Calculated properties

W at the coincidence interface of Mo(110) with N-terminated TiN(111) (one solute atom per 0.98 nm², matched at 14:13 surface cells, rotated by 0.8°, TiN strained by 0.2% and -2.7%) was studied in PBEsol (remark: the same calculation in r2SCAN missed its lab check; an idealized interface, with no sites tried inside the TiN; the fracture surfaces are metastable), where its free-surface minus interface segregation energy per solute atom (Rice-Wang, negative = embrittling), with the solute on the TiN fracture surface equals -1.25 eV. Within scalar-relativistic LDA, an isolated pair of neutral V and As atoms (lowest electronic state found, head-on collision, by centre-of-mass energy) (remark: not checked against measurements) is found to have a minimum interatomic separation R_min in a collision at 1 eV of 1.657 Å, a minimum interatomic separation R_min in a collision at 3 eV of 1.597 Å, a minimum interatomic separation R_min in a collision at 10 eV of 1.457 Å, a minimum interatomic separation R_min in a collision at 30 eV of 1.254 Å, a minimum interatomic separation R_min in a collision at 100 eV of 1.005 Å and a minimum interatomic separation R_min in a collision at 300 eV of 0.769 Å. Within HSE06, interstitial Cl in amorphous Ga2O3 (at a site where it rests at charge -1 as a chloride ion, with Cl bonded to Ga at 2.31 Å, Ga at 2.35 Å, Fermi level at the conduction band minimum, against ½Cl2) (remark: a learned potential made the glass; not checked against measurements; one site in one model) is found to have a ΔEf (charge -1) of -1.45 eV. Within r2SCAN+rVV10 with PBEsol's Born charges and ε∞, TiO2 in its rutile form (coherent (111) film at -1% biaxial strain, one C2/m domain, ideal rutile axes chosen so that a ≤ b, 0 K, strain held constant) (remark: this method missed its lab check; functionals disagree over twofold along one direction; undoped rutile TiO2 comes out much too soft) is found to have an avg. static dielectric constant κ of 251, a static dielectric constant perpendicular to the film of 382, a static εr (E ∥ a) of 218, a static permittivity εb of 218 and a total (ionic + electronic) dielectric constant in the c direction of 315. Ge-O bond breaking by HCl(aq) in GeO2 modeled as a GeF3-OGe(OH)3 cluster (associative route in 1 M pre-associated etchant with 3 extra explicit solvent waters) was studied in ωB97M-V/SMD//B3LYP-D4 (remark: this method missed its lab check), where its electronic energy of the fourth saddle point (hydrogen transfer) measured from the separated-reactant limit equals -91.9 kJ mol⁻¹, its ΔE_elec of adduct IM4 relative to the isolated reactants equals -99.3 kJ mol⁻¹, its Eel(TS5, Ge–O cleavage) − Eel(separated reactants) equals -88.8 kJ mol⁻¹ and its electronic energy of the product complex relative to the isolated reactants equals -96.2 kJ mol⁻¹. SiH2(NEt2)2 adsorbed on Si(100)-(2×1), with one F on each dimer atom (coverage 0.42 per nm², intact) was studied in r2SCAN+rVV10 (remark: not checked against measurements), where its E_ads (negative for stable adsorption) equals -0.64 eV. H at the Σ11 (113)[1-10] symmetric tilt grain boundary in fcc Ir (most stable site, one solute atom per 0.86 nm²) was studied in r²SCAN, where its closest H-Ir separation at the solute atom equals 1.76 Å, its Bader charge of the hydrogen solute equals -0.08 e and its V_Voronoi of the H solute equals 9.2 Å^3. the gas-phase reaction YCp3(PMe3) → YCp3 + PMe3 was studied in PBE0-D3(BJ) (remark: not checked against measurements), where its bond dissociation enthalpy at 298 K equals 91.7 kJ mol⁻¹ and its ΔrS(298 K, 1 bar) equals 171 J/(mol K). B-substituted Si3Ge (P-4m2, 1.56% of Ge atoms replaced, dopant density 1.9×10²⁰ cm⁻³) (non-SOC calculation, ordered alloy host at its undoped r2SCAN lattice constants, periodic neutral impurity array) was studied in TASK on r2SCAN geometries (remark: not checked against measurements), where its valence-band shift ΔEv relative to the undoped crystal, aligned at the host cores equals 0.023 eV, its spectral weight retained by the valence band edge equals 99 %, its projection of the VBM state onto B equals 0.7 %, its doping-induced conduction band edge shift (aligned at the host cores) equals 0.022 eV, its remaining spectral weight at the bottom of the conduction band equals 99 % and its B contribution to the conduction band minimum equals 0.2 %. an O vacancy with added 2 H near the interface of amorphous SiO2 on amorphous InGaZnO4 (model 2) (3.2 Å into the amorphous InGaZnO4 from interface 1) was studied in HSE06 (remark: one site in one model; the passivant doesn't stay bonded at the defect; this method missed its lab check), where its isotropic 69Ga hyperfine splitting constant of the atom bearing the most spin density, in the +3 charge state equals 4419.1 MHz. As on Ga's site next to a vacancy of Ga in zinc-blende GaAs (F-43m) (charge -1, atom: As with 3 Ga at 2.40 to 2.42 Å, 2.2 Å from the defect) was studied in r2SCAN ΔSCF (remark: such values missed their lab check; one k-point can split like atoms by about 0.3 eV), where its As 3d core-level binding energy shift from the defect-free crystal equals -0.93 eV, its initial-state As 3d binding-energy shift with respect to the pristine crystal equals -0.92 eV and its final-state contribution to the As 3d core-level shift relative to the perfect crystal equals -0.01 eV. Within optB88-vdW//rev-vdW-DF2, HBr adsorbed on Si-terminated C54-TiSi2(111) (remark: the same calculation in rev-vdW-DF2 missed its lab check) is found to have an adsorption energy (negative values indicate binding) of -0.29 eV. Within transition-state theory on ωB97M-V//r2SCAN+rVV10, (1,3-cyclohexadiene)(p-cymene)ruthenium adsorbed on methylated amorphous SiO2 with 2.8 Si-CH3/nm² and 1.4 OH/nm² (model of SiOCH) (10 Pa gas pressure, 1.45 nm² cell) (remark: not checked against measurements; one patch of a glass that a learned potential made; the slab may have a lower form) is found to have a common logarithm of the fraction of sites occupied by the intact molecule at equilibrium at 250 °C, disregarding reactions of -5.7. a vacuum-separated Hf0.5Zr0.5O2 (001) slab containing 6 cation planes and constructed from the tetragonal structure (space group P42/nmc) (Miller indices referred to a 3.6 × 3.6 × 5.2 Å cell, alternating Hf and Zr planes, 1 O each replaced by 2 F per surface per 26 Å² cell) was studied in r2SCAN+rVV10 (remark: not checked against measurements; the film left that phase as it relaxed, and what it became depends on the search), where its ⟨d_bond⟩ in cation layer 1 from the surface (both faces averaged) equals 2.076 Å, its ⟨d_bond⟩ in cation layer 2 from the surface (both faces averaged) equals 2.116 Å and its ⟨d_bond⟩ in cation layer 3 from the surface (both faces averaged) equals 2.118 Å. gaseous GeF3Br (name: bromotrifluorogermane) was studied in PBE0-D3(BJ)//ωB97X-D3(BJ), where its vertical IP equals 12.25 eV. the gas-phase dissociative electron attachment e⁻ + Si(OH) → Si + OH⁻ was studied in CCSD(T)//ωB97X-D3(BJ) (remark: not checked against measurements), where its minimum energy thermochemically required for the reaction at 0 K equals 3.24 eV. gas-phase SnCl3(NH2) fragmenting into SnCl2(NH2) and atomic chlorine was studied in B2GP-PLYP-D3(BJ)//ωB97X-D3(BJ) (remark: not checked against measurements), where its energy required to break the bond at T = 0 K equals 3.53 eV. H2O adsorbed on a full inhibitor layer of acetic acid (bound by AcOH + OH* → C2H3O2* + H2O; 5.4 per nm²) on a-Al2O3 (7.2 OH/nm²) (1.11 nm² supercell) was studied in ωB97M-V//r2SCAN+rVV10 (remark: r2SCAN+rVV10 missed its lab check on layers' densities and losses; one patch of a glass that a learned potential made; the slab has a lower form), where its adsorption energy for molecular (undissociated) adsorption, negative if favourable equals -0.95 eV. Mo(110) slab, initially bare, with H surface coverage of 28.6 atoms per square nanometre (0.84 nm² surface cell) was studied in r2SCAN+rVV10 (remark: a rebuilt layer, which a real surface needn't reach), where its mean atoms-in-molecules (AIM) charge by Bader partitioning for added H with Mo coordination number 2 equals -0.36 e and its mean H-Mo bond length for added H bonded to 2 Mo equals 1.861 Å. Si(CH3)3–OH + F⁻(aq) (Si–O cleavage, low-k OSG cluster model) (associative attack at 1 molar etchant, with 3 more water molecules included explicitly) was studied in B3LYP-D4/C-PCM (remark: this method missed its lab check), where its G(top) − G(bottom) at 25 °C for the two points that set the ωB97M-V barrier equals 103.9 kJ mol⁻¹. A Ga atom (bonded to 4 O; 3.71 Å from the defect) at an O vacancy holding one H (charge +1; as H on metal; the missing O was bonded to 1 In, 1 Ga and 1 Zn; nearest metals Zn at 1.9 Å, Ga at 2.0 Å, In at 2.2 Å, Ga at 2.6 Å and Ga at 2.9 Å) in amorphous InGaZnO4 was studied in r²SCAN (remark: such values missed their lab check; a learned potential made the glass), where its NQCC C_Q for Ga-71 equals 12.0 MHz and its η (EFG) equals 0.78. the elementary step SiBrCl2* + * → SiCl2* + Br* on Mo5Si3(110) with Si termination was studied in rev-vdW-DF2 (remark: not checked against measurements), where its reaction energy at infinite separation of the adsorbed species equals -0.98 eV. Within r2SCAN-D4//ωB97X-D3(BJ), the gas-phase oxidative addition Ir(MeCp) + H2 → IrH2(MeCp) (remark: the same calculation in ωB97M-V missed its lab check on transition metals' reaction enthalpies; strong spin-orbit coupling is left out) is found to have an enthalpy change of the reaction at 298 K of -262.5 kJ mol⁻¹. Within LDA, a 5-layer stack of BN in Ab Ca Bc Ca Ac stacking (bottom-up stacking notation, uppercase anions) (remark: not checked against measurements) is found to have an electrostatic potential offset of layer 2 relative to layer 1 (averaged over each layer's atoms, layers labelled from the bottom) of -131.7 mV, an electrostatic potential offset of layer 3 relative to layer 2 (averaged over each layer's atoms, layers labelled from the bottom) of -142.8 mV, an electrostatic potential offset of layer 4 relative to layer 3 (averaged over each layer's atoms, layers labelled from the bottom) of 140.4 mV and an electrostatic potential offset of layer 5 relative to layer 4 (averaged over each layer's atoms, layers labelled from the bottom) of -12.7 mV.